First-principles data

AgCo (space group P-6m2) by PW91 => electronic density of states near the Fermi level (within about 0.2 eV) 1.036 states/eV per atom, mean magnitude of the group velocity on the Fermi surface 3.289 10⁵ m/s, spin polarization near the Fermi level -70.33 %, largest local magnetic moment (spin contribution) 1.721 Bohr magnetons
BaMn4Sb12 (space group Im-3, no. 204) by DFT-PBE => magnetic moment per atom 0.4 μB/atom
CdHgI4 (space group P-4m2, no. 115), -2.25% biaxial strain in the (001) plane by HSE06@PBE => computed minimum vertical band gap 2.420 eV
Sr2HfNbO6 (space group P4/mmm) by DFT-PBEsol => atomic volume 13 Å³ per atom
silver difluoride (AgF2), two-dimensional (2D) nanosheet by DFT-r2SCAN => electronic density of states near the Fermi level (within about 0.4 eV) 0.599 states/eV per atom
SrGa2As2 (space group P2_1/c, no. 14) by PET-OMat-S (machine-learned potential) (remark: without LO-TO splitting) => highest-frequency Γ mode without LO–TO splitting 252 cm⁻¹
GaAlN2 (space group P3m1, no. 156), +1% biaxial strain in the (0001) plane, other dimensions held by DFT-PBE => average electron effective mass 0.22 m_0
Ge3SiO8 (space group C2/m, no. 12), -0.8% uniaxial strain along [100] by PET-OMAD-S (machine-learned potential) => atomic volume 9 Å³ per atom